Simulation summary

Task: estimate the PET-MAD-S 1.6 (machine-learned potential) result for ordered In0.8Al0.2P (Imm2, #44).
Answer: lowest optical phonon at the zone centre (negative if imaginary) 56.21 cm⁻¹, mean lattice thermal conductivity at 300 K 24.95 W/(m K) and mean lattice thermal conductivity at 300 K with a single isotope of each element 25.03 W/(m K)

Q: What does PBEsol give for ordered In0.375Ga0.625Sb (I-4m2, #119)?
A: The calculated band gap is 0.0 eV.

Task: estimate the PBEsol result for Mg3Cu2Sn (P4/mmm, #123) (remark: without LO-TO splitting).
Answer: highest zone-center phonon frequency 270 cm-1

Task: estimate the r2SCAN result for ordered Sn0.4Si0.6 (Imm2, #44).
Answer: lattice constant a 4.136 Å, lattice constant b 4.167 Å, lattice constant c 29.67 Å, density 4.179 g/cm³, mean distance to the nearest neighbour 2.504 Å and mean distance from Si to its 4 nearest neighbours 2.507 Å

Task: estimate the PET-OMAD-S (machine-learned potential) result for Ag3Au2Zn (P4/mmm, #123).
Answer: elastic constant C11 104.2 GPa, elastic constant C12 126.9 GPa, elastic constant C13 122.4 GPa, elastic constant C33 157.1 GPa and elastic constant C44 44.54 GPa

Q: What does HISS give for Mg2Cd2Hg2TeS5 (C2, #5)?
A: The volume is 26 Å³/atom.

Q: What does r2SCAN give for ordered KSbS0.5TeSe0.5 (P1, #1)?
A: The formation energy is -0.7 eV/atom.

Q: What does HSE06 give for ordered In0.4Al0.6N (R-3m, #166) (2.5 GPa)?
A: The calculated smallest direct gap is 3.728 eV.